First-principles data

PdAl in P213, (201) surface, outer planes as cut: Pd/Pd/Pd/Al at depths of 0.0/0.4/0.6/0.8 Å
functional: optB88-vdW//rev-vdW-DF2
remark: not checked against measurements
surface formation energy (at mid-range chemical potentials): 1.86 J/m^2

the gas-phase dissociative ionization e⁻ + CrF → Cr + F⁺ + 2 e⁻
functional: ωB97M-V//ωB97X-D3(BJ)
remark: not checked against measurements
reaction threshold energy from thermochemistry at 0 K: 22.40 eV

(10-10) surface of AlN with one NH2 group bonded to each outermost aluminum and one hydrogen atom to each outermost nitrogen, band of the wag of NH2 bonded to Al (mixed with the torsion of NH2 bonded to Al; 5 modes per cell) at the reacting site before the step N-H* + HfCl4 → N-HfCl3* + HCl, 0.9 nm² surface cell
functional: rev-vdW-DF2
remark: less sure, as it couples to atoms that were held
harmonic vibrational frequency (intensity-weighted average): 623 cm-1

free-standing HfO2 slab (parent phase: polar orthorhombic Pca21, orientation: (001), cation layers: 6), 2 adsorbed H2O per face in a 26 Å² cell, negative face given 1 H⁺ taken from the positive face, polar direction c
functional: r2SCAN+rVV10
remark: the same calculation in HSE06 missed its lab check; sensitive to the arrangement of H; the k-mesh can miss a band edge
ionization energy from the bulk VBM at the positive polar surface: 6.09 eV
ionization energy from the bulk VBM at the negative polar surface: 5.33 eV

WSi2 in I4/mmm, free-standing 1.19 nm thick (101) film, 12 atomic layers, both faces Si-terminated and cut 0.99 Å above the next W layer
functional: PBEsol + non-self-consistent spin-orbit coupling on rescaled r2SCAN geometries
g(EF), electronic density of states per atom at the Fermi level: 0.463 states/(eV atom)

reaction Ta(N(CH3)2)N* + H* → TaN* + HN(CH3)2* on N-terminated ε-TaN(10-11)
functional: r2SCAN+rVV10//rev-vdW-DF2
remark: the same calculation in rev-vdW-DF2 missed its lab check; the saddle is only one stage's, and another may be higher; a lower path, on which other bonds change too, may exist; DFT didn't follow the whole path
energy barrier measured from the isolated adsorbed reactants: 2.67 eV

As dangling bond (back-bonded to two Ga and one In) near the Al2O3/In0.5Ga0.5As(110) interface, 1.0 Å into the In0.5Ga0.5As from interface 2, lower (110) face of In0.5Ga0.5As against Al2O3
functional: HSE06
remark: one site in one model
net magnetic moment (spin only) in charge state 0: 1 μ_B
shortest bond distance from the As atom, to a neighbouring Ga, charge state 0: 2.443 Å
intrinsic atomic orbital (IAO) partial charge of As in charge state 0: -0.08 e
peak single-atom spin from Hirshfeld population analysis, on As, in the 0 charge state: 0.57 μ_B

gaseous ClCN, name: cyanogen chloride
functional: CCSD(T)//ωB97X-D3(BJ)
remark: not checked against measurements
E(neutral) − E(anion) at the anion's equilibrium geometry: 3.58 eV

bare, unpassivated (001) surface of the C54 polymorph of TiSi2, surface Ti atom (bonded to 7 Si, and to N of the adsorbate; level with the adsorbate-free surface's top heavy atom) beside intact adsorbed NH2, adsorption density 0.64 nm⁻²
functional: PBEsol ΔSCF on r2SCAN+rVV10 geometries
remark: its lab check passed, but had no case like this; the thin slab distorts; the surface is metastable, as it has a lower form
Ti 2p3/2 BE shift from the substrate signal: 0.55 eV

a-InGaZnO (In:Ga:Zn = 5:1:3), Zn atom (bonded to 4 O; 3.93 Å from the defect) at an O vacancy (charge +2; the missing O was bonded to 2 In, 1 Ga and 1 Zn; nearest metals In at 2.3 Å, In at 2.3 Å, Zn at 2.5 Å, Ga at 2.9 Å and In at 3.3 Å)
functional: LAK on r2SCAN geometries
remark: such values missed their lab check; a learned potential made the glass; the structure isn't a minimum in HSE06; includes a lasting rearrangement of the glass
zinc-67 quadrupolar coupling C_Q: 25.4 MHz

non-crystalline Al2O3 layer over a non-crystalline In3GaZn2O8 underlayer, O atom (bonded to 1 Sn at 2.11 Å and 2 In at 2.15 to 2.22 Å; bonded to the added Sn; 6.7 Å into the amorphous In3GaZn2O8 from the interface) at Sn on In's site with added H (charge +2; 7.1 Å into the amorphous In3GaZn2O8 from the interface) in a stack
functional: r2SCAN ΔSCF on HSE06 geometries
remark: atoms' shifts narrowly missed their lab check; one small model of the interface
O 1s core-level shift relative to the same atom in the defect-free structure: 1.04 eV

SiO2 glass, reaction Si-O + HCl → Si-Cl + H-O of one molecule with one Si-O bond, one bond selected for low ETS, r = 1.63 Å, CN(attacked Si) = 4 O, CN(leaving O) = 2 Si, θ(Si–O–Si) = 122°
functional: r2SCAN+rVV10
remark: this method missed its lab check on reaction energies; a learned potential made the glass
Gibbs energy of reaction ΔrG (25 °C, all partial pressures 1 bar): 0.91 eV
Gibbs energy of reaction ΔrG (400 °C, all partial pressures 1 bar): 1.44 eV
Gibbs energy of reaction ΔrG (900 °C, all partial pressures 1 bar): 2.11 eV

zincblende SiGe in F-43m, cubic, Si vacancy, an ordered alloy, charge +1, spin 1/2, about C3v symmetry, nucleus: Ge with 4 Si at 2.40 to 2.41 Å, 4.0 Å from the atom with the most spin, mean of 3 alike
functional: PBEsol on HSE06 geometries
remark: sensitive to the k-mesh
Voronoi spin population of the atom: 0.032 electrons

Cu2O(100) with 5.6 bridging OH per nm² (a model of copper's native oxide), reaction Ru(EtCp)2 → C14H17Ru* + H* (by C-H scission, and then H2O leaves to the gas; Ru(EtCp)2 = bis(ethylcyclopentadienyl)ruthenium) at a full inhibitor layer of acetylacetone (enol) (bound by Hacac + OH* → C5H7O2* + H2O; 2.8 per nm²), less one molecule per cell,, 1.43 nm² cell, gas at 10 Pa
functional: transition-state theory on rev-vdW-DF2//r2SCAN+rVV10
remark: not checked against measurements; with estimated vibrations
log₁₀ of the net reaction rate per surface site (s⁻¹) at 150 °C, side reactions ignored: -9.5
log₁₀ of the net reaction rate per surface site (s⁻¹) at 250 °C, side reactions ignored: -7.9
log₁₀ of the net reaction rate per surface site (s⁻¹) at 350 °C, side reactions ignored: -6.7

the reaction SiH3F* → SiH2F* + H* on Mo(111)
functional: rev-vdW-DF2
remark: not checked against measurements
energy of reaction with all species adsorbed separately: -1.56 eV

bare Ir(111) surface, N atom (bonded to 2 C and Si; one of 3 alike) of intact adsorbed SiH(NMe2)3, adsorption density 0.98 nm⁻²
functional: r2SCAN on r2SCAN+rVV10 geometries
remark: at best metastable, as a reacted form is lower
Bader charge on N in the ground state: -1.58 e
N Bader charge (core-hole state, incl. hole charge): -1.34 e
Bader electrons gained by the adsorbate upon core-hole creation (overestimates the charge transfer): 0.47

HCOO adsorbed on ethylbenzene-precovered Ru(0001) (1.3 PhEt/nm²), 1.59 nm² cell, PhEt: ethylbenzene
functional: RPBE//rev-vdW-DF2
remark: the same calculation in rev-vdW-DF2 missed its lab check on clean surfaces; the clean surface's cell may differ in width
change in E_ads with respect to the pristine surface (positive = less strongly bound): 0.01 eV

InGaZnO4 in the amorphous phase, O atom (bonded to 3 In and 1 Ga; 3.10 Å from the defect) at an O vacancy holding two H (charge +2; as one H on metal and a hydroxyl; the missing O was bonded to 3 In and 1 Zn; nearest metals In at 2.0 Å, In at 2.3 Å, In at 2.4 Å, Zn at 2.4 Å and Zn at 3.0 Å)
functional: r2SCAN
remark: not checked against measurements; a learned potential made the glass; without the cell's charged background, about 0.2 eV higher per unit of positive charge; with the core hole its sign may differ
initial-state O 1s core-level binding energy shift relative to the O average in the defect-free film: 0.45 eV
initial-state O 1s core-level shift (CLS) from the same atom's binding energy in the pristine structure: 0.22 eV

pristine Cu(111), tetrakis(dimethylamido)zirconium adsorbed on a full inhibitor layer of acetylacetone (enol) (bound by Hacac → C5H7O2* + ½ H2; 2.7 per nm²), surface cell area 1.48 nm²
functional: r2SCAN+rVV10
shortest Zr–H distance between the molecule and an inhibitor (Zr in the molecule, H in the inhibitor): 3.17 Å
vertical distance of the precursor's Zr above the undisturbed layer's highest heavy atom: 4.1 Å
adsorbate net charge from Bader analysis: 0.00 e

superlattice of alternating (111) layers of perovskite SrTiO3 and LaAlO3, layers 1 and 1 cation planes thick, unstressed I-4 cell, pseudo-cubic axes ordered a ≤ b ≤ c, one domain at 0 K, strain held fixed
functional: r2SCAN+rVV10 with PBEsol's Born charges and ε∞
remark: this method missed its lab check; a very soft mode makes the permittivity uncertain normal to the layers; its symmetry isn't settled; omits the quantum motion that keeps real SrTiO3 non-polar
lower bound on the mean static permittivity: 38
lower bound on the static permittivity normal to the layers: 38.0
lower bound on the static permittivity along a: 41
lower bound on the static permittivity along b: 41
static k value in the c direction: 32.0

gas-phase dissociative ionization e⁻ + ZrCpF2 → ZrCpF + F⁺ + 2 e⁻
functional: B2GP-PLYP-D3(BJ)//ωB97X-D3(BJ)
remark: not checked against measurements
reaction threshold energy from thermochemistry at 0 K: 24.05 eV

reactant complex of the gas-phase oxidative addition Ru(acac)2(CO) + NH3 → RuH(acac)2(NH2)(CO), singlet; acac: acetylacetonate
functional: r2SCAN-D4//ωB97X-D3(BJ)
remark: not checked against measurements
relative enthalpy at 298 K (vs. separated reactants): -125.9 kJ mol⁻¹

amorphous In-Ga-Zn oxide (In:Ga:Zn = 1:1:4), Zn atom (bonded to 4 O; 3.91 Å from the defect) at an O vacancy holding one H (charge +1; as H on metal; the missing O was bonded to 4 Zn; nearest metals Zn at 1.9 Å, Zn at 2.1 Å, Zn at 2.4 Å, Zn at 2.8 Å and Zn at 2.9 Å)
functional: HSE06 on r2SCAN geometries
remark: such values missed their lab check; a learned potential made the glass
zinc-67 quadrupolar coupling C_Q: -13.5 MHz

4H-carborundum in P6_3mc, hexagonal, complex of a B substitutional on Si and C on the Si site, 4H polytype, charge +1, C1 symmetry, local vibrational mode: the 3rd highest of 5 found about its light atoms, mostly of atoms other than the defect's C and B, in a phonon gap
functional: r2SCAN
remark: the structure may be metastable in r2SCAN; the structure changed as it relaxed; further local modes may be missing
squared amplitude of the mode's normalized mass-weighted eigenvector on one C atom 1.85 Å from the defect's C: 0.36
squared amplitude of the mode's normalized mass-weighted eigenvector on one C atom 1.62 Å from the defect's C: 0.11
squared amplitude of the normalised mass-weighted eigenvector on a C atom 1.63 Å from the defect B, larger of 2 such values: 0.07
squared amplitude of the mode's normalized mass-weighted eigenvector on one C atom 1.64 Å from the defect's C: 0.06
fraction of the mode's kinetic energy on a C atom 1.63 Å from the defect's B atom (smaller fraction of 2 such atoms): 0.04
squared amplitude of the mode's normalized mass-weighted eigenvector on one C atom 1.50 Å from the defect's C: 0.03

N on O's site in amorphous In-Ga-Zn oxide (In:Ga:Zn = 1:1:2), at an O site originally bonded to Zn at 1.98 Å, In at 2.11 Å, Zn at 2.13 Å, In at 2.21 Å
functional: r2SCAN
remark: a learned potential made the glass; not checked against measurements, and a related check on crystals missed; one site in one model
(+/-) defect level above the top of the valence band: 0.60 eV

HfCp2Me2 adsorbed on bare β-Mo2N(001), coverage 0.69 per nm², intact
functional: r2SCAN+rVV10
remark: partly dissociated, with a bond stretched by over 18%; the surface is metastable, as it has a lower form
largest change in C-H bond length on adsorption: 0.060 Å

clean CoSi2(111) surface with Si–Co–Si trilayer termination, C atom (bonded to 3 H and Si; one of 3 alike) of intact adsorbed SiMe3(NMe2), adsorption density 0.91 nm⁻²
functional: r2SCAN on r2SCAN+rVV10 geometries
remark: the hole is probably overscreened in this small cell
C Bader charge (core-hole state, incl. hole charge): -1.45 e
Bader electrons gained by the adsorbate upon core-hole creation (overestimates the charge transfer): 0.28

decomposition of chemisorbed or physisorbed N2H4 to surface-bound NH2NH and H on N/Ti-terminated TiN(100)
functional: r2SCAN+rVV10//rev-vdW-DF2
remark: not checked against measurements
energy of reaction with all species adsorbed separately: 0.16 eV

reaction TiCpCl3* → Ti(cyclo[CCHCHCHCH])Cl3* + H* on Al-terminated Al3Ti(110)
functional: rev-vdW-DF2
remark: this method missed its lab check
reaction barrier measured from the adsorbed reactant: 1.00 eV
ETS relative to the gas-phase reactant: 0.08 eV

reaction H2O* + O* → 2 OH* on Si-terminated MnP-type RhSi(011) (axes b < a < c)
functional: rev-vdW-DF2
remark: not checked against measurements
energy of reaction with all species adsorbed separately: -1.93 eV

Hf in place of one Al atom in the top plane of the Al-terminated γ-TiAl(110) surface, indices of the four-atom cell
functional: rev-vdW-DF2
remark: this method missed its lab check on pure metals
substitution energy of Hf for Al relative to bulk Hf and bulk Al: 1.13 eV
segregation energy relative to the equivalent site 5.5 Å below the surface (negative if this site is favored): -0.24 eV

self-trapped-hole peroxide state (q = +2) in a-In-Ga-Zn-O with In:Ga:Zn = 2:1:2, within a few Å of an O site at EV, initially d(O–In) = 2.02, 2.08 Å and d(O–Zn) = 2.14 Å, EF = EC, vs. defect-free film
functional: HSE06
remark: a learned potential made the glass; not checked against measurements, and a related check on crystals missed; one site in one model; includes a lasting rearrangement of the glass
energy of formation for charge state +2: 2.88 eV